We ran r²SCAN+rVV10 on Cs2PbO3 (space group Cmcm) and found that its shear modulus is 14 GPa and its Young's modulus is 39 GPa.

When Na6Cd2O2(O2)3 (space group R3m) is calculated with r²SCAN+rVV10, the shear modulus is 28 GPa and the Young's modulus is 74 GPa.

We ran DFT (PBEsol) on Hf4VC3S2 (space group P-3m1) and found that its shear modulus is 147 GPa and its Young's modulus is 350 GPa.

When Fe2ZnAl3 (space group I4122) is calculated with r2SCAN meta-GGA, the shear modulus is 71 GPa and the Young's modulus is 172 GPa.

We ran r2SCAN meta-GGA on Nb5O7 (space group Cmmm) and found that its shear modulus is 94 GPa and its Young's modulus is 247 GPa.

When Bi4As2Se3 (space group P-3m1) is calculated with r²SCAN+D4, the shear modulus is 26 GPa and the Young's modulus is 64 GPa.

We ran r2SCAN meta-GGA on Sr2Sn (space group Pnma) and found that its shear modulus is 16 GPa and its Young's modulus is 40 GPa.

We ran r²SCAN+U on NaMg5Ni2O8 (space group Immm) and found that its shear modulus is 109 GPa and its Young's modulus is 267 GPa.

When HgBeSe2 (space group I-42d) is calculated with r²SCAN+rVV10, the shear modulus is 29 GPa and the Young's modulus is 76 GPa.

When ZnCoSe2 (space group P-4m2) is calculated with r²SCAN+rVV10, the shear modulus is 28 GPa and the Young's modulus is 74 GPa.

We ran r2SCAN meta-GGA on Ca(BrO3)2 (space group P-3) and found that its shear modulus is 17 GPa and its Young's modulus is 43 GPa.

We ran r2SCAN meta-GGA on Cr5Si3 (space group F222) and found that its shear modulus is 82 GPa and its Young's modulus is 199 GPa.

When YBO3 (yttrium borate) (space group R-3c) is calculated with r²SCAN+rVV10, the shear modulus is 59 GPa and the Young's modulus is 157 GPa.

When Ni3GaSi2 (space group P6/mmm) is calculated with r2SCAN meta-GGA, the shear modulus is 92 GPa and the Young's modulus is 234 GPa.

When GeBi (space group P-3m1) is calculated with r²SCAN+rVV10, the shear modulus is 20.3 GPa and the Young's modulus is 51.3 GPa.

We ran r2SCAN meta-GGA on LiMnP (space group R-3m) and found that its shear modulus is 42 GPa and its Young's modulus is 101 GPa.

When Mn2Fe5GaN8 (space group I4/mmm) is calculated with r2SCAN meta-GGA, the shear modulus is 116 GPa and the Young's modulus is 297 GPa.

When TiW3Mn4 (space group P-4m2) is calculated with r2SCAN meta-GGA, the shear modulus is 80 GPa and the Young's modulus is 200 GPa.

When FeNi2Ge3 (space group Pnma) is calculated with r2SCAN meta-GGA, the shear modulus is 63 GPa and the Young's modulus is 163 GPa.

We ran r2SCAN meta-GGA on Ni2Al5 (space group C2/c) and found that its shear modulus is 58 GPa and its Young's modulus is 149 GPa.

We ran r2SCAN meta-GGA on InGaN2 (space group Pna2_1) and found that its shear modulus is 80 GPa and its Young's modulus is 208 GPa.

We ran r²SCAN+U on MnF3 (space group Pm-3m) and found that its shear modulus is 47 GPa and its Young's modulus is 124 GPa.

We ran r2SCAN meta-GGA on YMn2Fe2Al8 (space group Fmmm) and found that its shear modulus is 86 GPa and its Young's modulus is 207 GPa.

When MnAl3N4 (space group Pm) is calculated with r2SCAN meta-GGA, the shear modulus is 92 GPa and the Young's modulus is 238 GPa.

When Th4AuAs3 (space group I4/mmm) is calculated with r²SCAN+rVV10, the shear modulus is 49 GPa and the Young's modulus is 128 GPa.

When Nb3N (space group C222_1) is calculated with r2SCAN meta-GGA, the shear modulus is 81 GPa and the Young's modulus is 216 GPa.

We ran r2SCAN meta-GGA on Mg2MnAl2 (space group I4/mmm) and found that its shear modulus is 36 GPa and its Young's modulus is 91 GPa.

We ran r2SCAN meta-GGA on V2Tc8Mn6Ru8AlSi7 (space group Fm-3m) and found that its shear modulus is 145 GPa and its Young's modulus is 366 GPa.

We ran r2SCAN meta-GGA on Ba3Sn2 (space group P4_32_12) and found that its shear modulus is 16 GPa and its Young's modulus is 41 GPa.

When Ba3Nb3HO8 (space group C2/m) is calculated with r2SCAN meta-GGA, the shear modulus is 78 GPa and the Young's modulus is 200 GPa.

When Cr2Au2C (space group P-3m1) is calculated with r2SCAN meta-GGA, the shear modulus is 47 GPa and the Young's modulus is 128 GPa.

We ran r2SCAN meta-GGA on Fe3Zn (space group Fm-3m) and found that its shear modulus is 52 GPa and its Young's modulus is 142 GPa.